[LAK] ZrMo2N in P4/nmm: density of states within about 0.2 eV of the Fermi level = 0.482 states/eV per atom
[AM05] Ti2WAl3 in Cmmm (remark: doubtful: the average over energy may be far from the value at the Fermi level itself, and can even change the other way): density of states within about 0.2 eV of the Fermi level = 0.639 states/eV per atom
[MGGAC] cubic HgO6Ra2Se in Fm-3m: density of states within about 0.2 eV of the Fermi level = 0.417 states/eV per atom
[r2SCAN+SOC] Au2Ge2BiSb in Pm, +1% uniaxial strain along [001]: density of states within about 0.2 eV of the Fermi level = 0.433 states/eV per atom
[HSE06] Cu4PtAl5 in P4/mmm: density of states within about 0.2 eV of the Fermi level = 0.187 states/eV per atom
[LDA] cubic Co2PbSc in Fm-3m: density of states within about 0.2 eV of the Fermi level = 0.516 states/eV per atom, mean Fermi velocity = 3.443 10⁵ m/s, spin polarisation near the Fermi level = 41.54 %, largest spin moment on one atom = 0.585 μB
[HSE06] RuPdGe2 in P4/mmm: density of states within about 0.2 eV of the Fermi level = 0.285 states/eV per atom, mean Fermi velocity = 7.242 10⁵ m/s
[PBEsol] tetragonal PPt3Sr in I4mm: density of states within about 0.2 eV of the Fermi level = 0.650 states/eV per atom, shear modulus (Hill average) = 53.97 GPa, Young's modulus (Hill average) = 144.9 GPa, elastic constant C11 = 202.3 GPa, elastic constant C12 = 106.8 GPa, elastic constant C13 = 133.3 GPa
[mBEEF] monoclinic Ba2In3Mg in Cm, (001)-plane biaxial strain: -1.5%: density of states within about 0.2 eV of the Fermi level = 0.481 states/eV per atom
[PBEsol+SOC] tetragonal Ir4Mg3Ta in P4/mmm: density of states within about 0.2 eV of the Fermi level = 0.206 states/eV per atom
[HSE06+D3(BJ)] V2MoS5Te in P3m1, on the lattice of W2MoS5Te: density of states within about 0.2 eV of the Fermi level = 0.084 states/eV per atom, spin polarisation near the Fermi level = 15.98 %, largest spin moment on one atom = 1.279 μB
[PBEsol] hexagonal PdPt in P-6m2: density of states within about 0.2 eV of the Fermi level = 2.007 states/eV per atom, mean Fermi velocity = 2.795 10⁵ m/s, Drude plasma energy (mean over directions) = 6.427 eV, Drude plasma energy (in the basal plane) = 7.086 eV, Drude plasma energy (along c) = 4.849 eV, resistivity times mean free path, ρλ (mean over directions) = 4.778 10⁻¹⁶ Ω m²
[AM05] monoclinic La2Mg in C2/c: density of states within about 0.2 eV of the Fermi level = 1.191 states/eV per atom
[r2SCAN+SOC] cubic Au in Fm-3m: density of states within about 0.2 eV of the Fermi level = 0.282 states/eV per atom, mean Fermi velocity = 13.60 10⁵ m/s
[LDA] tetragonal AsZr2 in I4/mmm, under 8 GPa pressure: density of states within about 0.2 eV of the Fermi level = 0.542 states/eV per atom
[PBEsol] cubic GeNi2Zn in Fm-3m: density of states within about 0.2 eV of the Fermi level = 0.476 states/eV per atom, mean Fermi velocity = 6.365 10⁵ m/s, Drude plasma energy (mean over directions) = 6.780 eV, resistivity times mean free path, ρλ (mean over directions) = 7.147 10⁻¹⁶ Ω m²
[HSE12s] Nb3S2 in I4/mmm: density of states within about 0.2 eV of the Fermi level = 0.354 states/eV per atom
[PBEsol] hexagonal NbS in P-6m2: density of states within about 0.2 eV of the Fermi level = 0.603 states/eV per atom, mean Fermi velocity = 5.788 10⁵ m/s
[SCAN+rVV10] rutile IrO2, applied [100]–[001] shear of +1.12%: density of states within about 0.2 eV of the Fermi level = 0.470 states/eV per atom, energy relative to the unstrained cell = 0.350 meV/atom, shear stress = 1.350 GPa
[HSE06] cubic Co7Rh in Fm-3m (remark: doubtful: the run may have ended in a false, metastable or unconverged electronic or spin state): density of states within about 0.2 eV of the Fermi level = 0.436 states/eV per atom, spin polarisation near the Fermi level = -51.53 %, largest spin moment on one atom = 2.080 μB
[OFR2] trigonal AlPt in P3m1: density of states within about 0.2 eV of the Fermi level = 0.373 states/eV per atom
[HSE03] cubic Cd4LaY in F-43m: density of states within about 0.2 eV of the Fermi level = 0.671 states/eV per atom, shear modulus (Hill average) = 28.54 GPa, Young's modulus (Hill average) = 73.09 GPa, elastic constant C11 = 87.94 GPa, elastic constant C12 = 39.19 GPa, elastic constant C44 = 31.71 GPa
[rSCAN] cubic MgRh2Ta in Fm-3m: density of states within about 0.2 eV of the Fermi level = 0.722 states/eV per atom, mean Fermi velocity = 3.292 10⁵ m/s
[rev-vdW-DF2] MnFe7N2 in I4/mmm (remark: not the ground state): density of states within about 0.2 eV of the Fermi level = 1.165 states/eV per atom, spin polarisation near the Fermi level = -30.39 %, largest spin moment on one atom = 2.935 μB
[OFR2] trigonal AgInS2 in P3m1, lattice fixed to that of AgInSe2 (remark: doubtful: a control may not isolate what it is meant to, or may not be quite as described): density of states within about 0.2 eV of the Fermi level = 0.207 states/eV per atom
[r2SCAN] β-AgMgSb in P4/nmm: density of states within about 0.2 eV of the Fermi level = 0.103 states/eV per atom
[WC+SOC] ScPt2In in P4/mmm: density of states within about 0.2 eV of the Fermi level = 0.466 states/eV per atom
[r2SCAN] PdAuNiIn in Pmmm: density of states within about 0.2 eV of the Fermi level = 0.256 states/eV per atom, mean Fermi velocity = 4.451 10⁵ m/s, Drude plasma energy (mean over directions) = 3.703 eV, resistivity times mean free path, ρλ (mean over directions) = 23.88 10⁻¹⁶ Ω m²
[WC] cubic GaMn2Re in Fm-3m: density of states within about 0.2 eV of the Fermi level = 0.668 states/eV per atom, mean Fermi velocity = 2.561 10⁵ m/s
[MS2] tetragonal AuCuSi2Sr in I-4m2, under uniaxial strain of +1.6% in the [001] direction: density of states within about 0.2 eV of the Fermi level = 0.301 states/eV per atom
[PBEsol] Y2PtCu in P4/mmm: density of states within about 0.2 eV of the Fermi level = 0.648 states/eV per atom, mean Fermi velocity = 5.780 10⁵ m/s, shear modulus (Hill average) = 38.92 GPa, Young's modulus (Hill average) = 103.5 GPa, elastic constant C11 = 153.4 GPa, elastic constant C12 = 70.05 GPa
[LDA] rhombohedral CGeZr2 in R-3m: density of states within about 0.2 eV of the Fermi level = 0.396 states/eV per atom, mean Fermi velocity = 5.232 10⁵ m/s